{"formula": "amorphous Ga2O3", "case": "Ga atom (neighbours O at 1.83, 1.86 and 1.91 Å; nearest metal Ga at 3.06 Å; 1.82 Å from the defect) with the most spin in its sphere at an O vacancy (charge +1; the missing O was bonded to 3 Ga; nearest metals Ga at 1.8 Å, Ga at 2.1 Å, Ga at 3.0 Å, Ga at 3.2 Å and Ga at 3.3 Å)", "xc": "HSE06 on r2SCAN geometries", "remark": "a learned potential made the glass; this form is never the stable one in HSE06", "s-channel spin population in the atom's projector augmented-wave sphere [electrons]": 0.178, "on-site p spin magnetisation within the PAW radius [electrons]": 0.140, "d component of the site-projected spin magnetisation (PAW sphere) [electrons]": 0.001}
{"formula": "a-InZnO (In:Zn = 1:1)", "case": "O atom (neighbours Zn at 1.93 Å (which has 4 O), Zn at 1.95 Å (4 O), Zn at 1.96 Å (3 O), In at 2.29 Å (6 O); 3.34 Å from the defect) at an O vacancy (charge +1; the missing O was bonded to 1 In and 2 Zn; nearest metals Zn at 1.7 Å, Zn at 1.9 Å, In at 2.4 Å, In at 3.4 Å and Zn at 3.6 Å)", "xc": "HSE06 on r2SCAN geometries", "remark": "a learned potential made the glass; it may ionize in a larger cell; this form is never the stable one in HSE06", "s-channel spin population in the atom's projector augmented-wave sphere [electrons]": 0.004, "on-site p spin magnetisation within the PAW radius [electrons]": 0.045}
{"formula": "amorphous indium gallium zinc oxide with an atomic ratio of In:Ga:Zn = 1:3:6", "case": "Zn atom (neighbours O at 2.00, 2.01 and 2.03 Å; nearest metal Zn at 2.83 Å; 2.19 Å from the defect) at an O vacancy holding one H (charge 0; as H on metal; the missing O was bonded to 1 Ga and 3 Zn; nearest metals Zn at 1.8 Å, Ga at 1.9 Å, Zn at 2.2 Å, Zn at 2.7 Å and Zn at 3.5 Å)", "xc": "LAK on r2SCAN geometries", "remark": "a learned potential made the glass; it may ionize in a larger cell; this form is never the stable one in HSE06", "s-channel spin population in the atom's projector augmented-wave sphere [electrons]": 0.029, "on-site p spin magnetisation within the PAW radius [electrons]": 0.021, "d component of the site-projected spin magnetisation (PAW sphere) [electrons]": 0.006}
{"formula": "amorphous Ga-Zn oxide (Ga:Zn = 1:2)", "case": "O atom (neighbours Ga at 1.84 Å (which has 4 O), Zn at 1.96 Å (4 O), Zn at 2.01 Å (4 O); H at 2.17 Å; 2.17 Å from the defect) at interstitial H (charge 0; as H on metal; nearest metals Zn at 1.8 Å, Zn at 2.3 Å, Zn at 2.4 Å, Ga at 2.7 Å and Ga at 2.8 Å)", "xc": "HSE06 on r2SCAN geometries", "remark": "a learned potential made the glass; the structure isn't a minimum in HSE06; this form is never the stable one in HSE06", "s-channel spin population in the atom's projector augmented-wave sphere [electrons]": 0.008, "on-site p spin magnetisation within the PAW radius [electrons]": 0.170}
{"formula": "a-InGaO (In:Ga = 3:1)", "case": "In atom (neighbours O at 2.07, 2.16, 2.18, 2.31 and 2.37 Å; nearest metal In at 3.23 Å; 2.38 Å from the defect) at an O vacancy (charge +1; the missing O was bonded to 4 In; nearest metals In at 2.2 Å, In at 2.3 Å, In at 2.3 Å, In at 2.4 Å and In at 3.6 Å)", "xc": "DFT (r2SCAN)", "remark": "a learned potential made the glass; it may ionize in a larger cell; this form is never the stable one in HSE06", "s-channel spin population in the atom's projector augmented-wave sphere [electrons]": 0.012, "on-site p spin magnetisation within the PAW radius [electrons]": 0.007, "d component of the site-projected spin magnetisation (PAW sphere) [electrons]": 0.004}
{"formula": "amorphous indium gallium zinc oxide with an atomic ratio of In:Ga:Zn = 3:1:1", "case": "O atom (neighbours Ga at 2.10 Å (which has 5 O), In at 2.16 Å (6 O), In at 2.17 Å (6 O), In at 2.28 Å (4 O); 3.08 Å from the defect) at an O vacancy (charge +1; the missing O was bonded to 4 In; nearest metals In at 2.1 Å, In at 2.2 Å, In at 2.6 Å, In at 2.6 Å and In at 3.7 Å)", "xc": "HSE06 on r2SCAN geometries", "remark": "a learned potential made the glass; it may ionize in a larger cell; this form is never the stable one in HSE06", "s-channel spin population in the atom's projector augmented-wave sphere [electrons]": 0.007, "on-site p spin magnetisation within the PAW radius [electrons]": 0.038}
{"formula": "amorphous InGaZnO4 generated with a cooling rate of 3 K/ps", "case": "O atom (neighbours Zn at 2.04 Å (which has 4 O), In at 2.15 Å (5 O), In at 2.18 Å (5 O), In at 2.18 Å (3 O); 2.98 Å from the defect) at an O vacancy holding one H (charge 0; as H on metal; the missing O was bonded to 3 In; nearest metals In at 2.1 Å, In at 2.1 Å, In at 2.2 Å, Zn at 2.9 Å and Ga at 3.5 Å)", "xc": "LAK on r2SCAN geometries", "remark": "a learned potential made the glass; it may ionize in a larger cell; this form is never the stable one in HSE06", "s-channel spin population in the atom's projector augmented-wave sphere [electrons]": 0.008, "on-site p spin magnetisation within the PAW radius [electrons]": 0.042}
{"formula": "amorphous indium gallium zinc oxide with an atomic ratio of In:Ga:Zn = 3:2:1", "case": "O atom (neighbours Ga at 1.99 Å (which has 5 O), Zn at 2.10 Å (5 O), In at 2.16 Å (6 O), In at 2.27 Å (6 O); 6.46 Å from the defect) at interstitial H (charge 0; as H on metal; nearest metals Ga at 1.8 Å, In at 2.0 Å, Zn at 2.4 Å, In at 2.5 Å and Ga at 2.8 Å)", "xc": "HSE06 on r2SCAN geometries", "remark": "a learned potential made the glass; the structure isn't a minimum in HSE06; this form is never the stable one in HSE06", "s-channel spin population in the atom's projector augmented-wave sphere [electrons]": 0.002, "on-site p spin magnetisation within the PAW radius [electrons]": 0.085}